DFT results

We ran r2SCAN+rVV10 on triclinic C7H13Br3OTe [P-1, no. 2] and found that its volume is 12.2 Å3/atom.
When orthorhombic BaKNbS4 [Pnma, no. 62] is calculated with r2SCAN+rVV10, the electron effective mass along b is 0.94 m_0, the effective electron mass in the c direction is 4.2 m_0 and the me*[100] is 5.3 m_0.
We ran r2SCAN on tetragonal CuPt6Sn [P4/mmm, no. 123] and found that its electronic density of states N(EF) with SO coupling is 1.00 per eV per atom.
When BiInIrO6 [P-31c] is calculated with HSE06, the computed band gap is 0.66 eV.
We ran r2SCAN on K2TlPdF6 [C2/m] and found that its hole effective mass at 7° from the normal to the bc plane is 0.99 m_0, its effective hole mass parallel to b is 3.1 m_0 and its mh* (7° from c) is 3.8 m_0.
When monoclinic C3ScTiW2 [Cm, no. 8] is calculated with r2SCAN, the Ti quadrupolar coupling magnitude is 11.9 MHz and the highest pure quadrupole resonance frequency of titanium is 2.55 MHz.
We ran r2SCAN on orthorhombic Ba3CaSn3 [Cmcm, no. 63] and found that its 11 component of the elastic stiffness tensor in Voigt notation is 63.4 GPa, its 12 component of the elastic stiffness tensor in Voigt notation is 21.5 GPa, its 13 component of the elastic stiffness tensor in Voigt notation is 15.9 GPa, its 22 component of the elastic stiffness tensor in Voigt notation is 41.7 GPa, its 23 component of the elastic stiffness tensor in Voigt notation is 15.9 GPa and its 33 component of the elastic stiffness tensor in Voigt notation is 55.9 GPa.
We ran r2SCAN on orthorhombic Dy6GaNi2 [Immm, no. 71] and found that its 44 component of the elastic stiffness tensor in Voigt notation is 28.5 GPa, its 55 component of the elastic stiffness tensor in Voigt notation is 21.9 GPa and its 66 component of the elastic stiffness tensor in Voigt notation is 24.0 GPa.
When monoclinic AuScSnTe3 [P21/m, no. 11] is calculated with r2SCAN+rVV10, the splitting of the top two valence bands is 0.12 eV.
We ran r2SCAN on hexagonal CCrGaTi [P63mc, no. 186] and found that its intraband plasma frequency is 1.68 eV, its root-mean-square Fermi velocity is 2.01 ×10⁵ m/s, its resistivity–mean free path product (ρλ) is 38.6 ×10⁻¹⁶ Ω m², its lowest free-carrier plasma energy is 1.31 eV, its Drude plasma energy (maximum over directions) is 1.84 eV and its resistivity scaling figure of merit ρλ for the best axis is 31.7 ×10⁻¹⁶ Ω m².
When orthorhombic CSiV3 [Pnma, no. 62] is calculated with r2SCAN, the bulk modulus is 229 GPa.
When monoclinic strontium hafnium sulfide (SrHfS3) [C2/m, no. 12] is calculated with r2SCAN+rVV10, the computed direct band gap is 1.64 eV and the computed band gap with SOC is 1.51 eV.